a single In atom adsorbed at a close-packed step of Mo(110) was studied in r²SCAN+rVV10 (remark: the slab's magnetism may be an artefact), where its closest Mo contact distance at the base of the step equals 2.83 Å, its adatom Bader charge at the step's foot equals -0.06 e and its Hirshfeld spin moment, absolute value, at the step's foot equals 0.00 Bohr magnetons.